Simulation summary

compound  space group  theory  result
PbNbS₂  P3m1  DFT (r2SCAN)  site magnetic moment (max.) 0.12 μ_B; magnetization 0.01 T; abs(P(EF)) 10 %; energy advantage of parallel spin alignment over the best alternative arrangement 2 meV per magnetic atom
CdP₂H₆I₂  C2/m  r2SCAN+rVV10  calculated bandgap energy 3.00 eV
LiTh₄Sb₂Te₃  P6₃/mmc  r2SCAN+rVV10  calculated bandgap energy 0.00 eV
CdW₂O₂S₅  C2  hybrid DFT (HSE06)  calculated bandgap energy 2.25 eV